Calculated properties

| Compound | Space group | System | Theory | Remark | Isotropic ²⁷Al hyperfine coupling a [MHz] | Axial ²⁷Al hyperfine coupling b (A∥ = a + 2b) [MHz] |
|---|---|---|---|---|---|---|
| wurtzite AlN | P6_3mc, No. 186 | point defect Ni(Al), charge 0, spin 3/2, about C3v symmetry, nucleus: Al with 4 N at 1.88 to 1.90 Å, 3.08 Å from the atom with the most spin, mean of 3 alike | DD-PBE0 on HSE06 geometries | the isotropic part lacks core polarization | -0.19 | 0.61 |
| alpha-Al2O3 | - | vanadium at the Al position, charge +1, spin 1/2, about C1 symmetry, nucleus: Al with 6 O at 1.83 to 2.00 Å, 2.83 Å from the atom with the most spin | r²SCAN on HSE06 geometries | the isotropic part lacks core polarization | 14.5 | 1.13 |
| HfZrO4 | Pc | Al on Zr's site next to Y on Hf's site, polar orthorhombic phase, Hf and Zr in alternate (001) planes, charge -1, spin 1/2, about C1 symmetry, nucleus: Al with 6 O at 1.92 to 2.01 Å, part of the defect, 1.92 Å from the atom with the most spin | HSE06 | this charge is never the stable one; the isotropic part lacks core polarization | -26.4 | 1.09 |
| polar orthorhombic HfO2 | Pca2_1, No. 29 | Al(Hf)–N(O) center, charge +1, spin 1/2, on the O site with 3 Hf at a mean 2.10 Å, about C1 symmetry, nucleus: Al with 4 O at 1.81 to 2.02 Å and 1 N at 1.93 Å, part of the defect, 1.93 Å from the atom with the most spin | PBEsol on HSE06 geometries | the electron may be partly the host's own; the isotropic part lacks core polarization | -31.4 | 0.73 |
| cubic diamond (C) | - | Al(C)–V(C) center, charge -2, spin 1/2, about C2h symmetry, nucleus: Al with 6 C at 2.00 to 2.02 Å, part of the defect, 2.02 Å from the atom with the most spin | HSE06 | the isotropic part lacks core polarization | -75.1 | 1.83 |